Computed values

r²SCAN+SOC gives a Cd-on-Mg substitution (next to 8 Au and 6 Mg) in Mg$_{4}$YAu$_{5}$ in P4/mmm, #123 (1 out of 16) a N(E) within ~0.4 eV of E$_{F}$ of 0.345 states/eV per atom.
r²SCAN gives La3Pd2Sn4 in C2/m a cell length a of 11.69 angstrom, a cell length b of 4.714 angstrom, a c lattice constant of 9.043 angstrom, a ρ of 7.643 g/cm³, a mean nearest-neighbor separation of 2.882 angstrom and a ∠(a, c) of the conventional cell of 105.5 deg.